* perovskite-type CaTiO₃ in which hafnium replaces 7 of the titanium atoms in 8 formula units, single quasirandom supercell, fully relaxed at zero pressure, P-1 phase, pseudocubic lattice parameters a ≤ b ≤ c: r2SCAN+rVV10 (remark: not checked against measurements) lattice parameter a 3.951 angstrom, length of lattice vector b 3.960 angstrom, lattice parameter c 3.961 angstrom, volume per formula unit 61.95 Å^3, average cation–anion–cation bond angle between linked octahedra 147.0 degrees, largest deviation of α, β or γ from 90° 1.8 degrees
* polar orthorhombic (Pca21) HfO₂ with Sr on 6.25% of the cation sites and compensating vacancies on 3.12% of the O sites, (111) growth plane, -2% biaxial strain, disorder represented by a single quasi-random Hf₃₀Sr₂O₆₂ supercell: PBEsol (remark: not checked against measurements) lattice parameter a 5.216 angstrom, unit-cell dimension along the b axis 4.997 angstrom, lattice constant c 5.073 angstrom
* polar orthorhombic (Pca21) Hf0.5Zr0.5O2 with La on 12.5% of the cation sites and F on 6.25% of the anion sites, stress-free, one quasi-random Hf14Zr14La4O60F4 cell: r²SCAN (remark: not checked against measurements) lattice parameter a 5.347 angstrom, unit-cell dimension along the b axis 5.135 angstrom, lattice constant c 5.183 angstrom
* NaCl-type GaN with Yb substituting 4.17% of the cations, σ = 0, single SQS configuration, Ga₄₆Yb₂N₄₈: PBEsol (remark: not checked against measurements) lattice parameter a 4.250 angstrom
* V- and N-doped o-Hf₀.₅Zr₀.₅O₂ (Pca2₁), V on 12.5% of cation sites and N on 6.25% of anion sites, σ = 0, single SQS configuration, Hf₁₄Zr₁₄V₄O₆₀N₄: r²SCAN (remark: not checked against measurements) lattice parameter a 5.328 angstrom, unit-cell dimension along the b axis 5.018 angstrom, lattice constant c 5.072 angstrom
* face-centered cubic random alloy of composition Ag₀.₅Au₀.₅: r²SCAN lattice parameter a 4.113 angstrom, average Ag-Ag bond length 2.907 angstrom, average Ag-Au bond length, d_avg 2.906 angstrom, average Au-Au bond length 2.915 angstrom
* magnesium-doped wurtzite ZnO (41.7% of cation sites), σ = 0, single SQS configuration, Zn₂₈Mg₂₀O₄₈: HSE06 (remark: not checked against measurements) lattice parameter a 3.258 angstrom, lattice constant c 5.170 angstrom
* layered hexagonal Al₀.₇₅Sc₀.₂₅N doped with 16.7 cat% Y, held flat, in-plane lattice fixed to that of wurtzite (0001) at -3% biaxial strain, one Al₂₈Sc₁₂Y₈N₄₈ special quasirandom structure: r²SCAN (remark: not checked against measurements) lattice parameter a 3.253 angstrom, lattice constant c 4.853 angstrom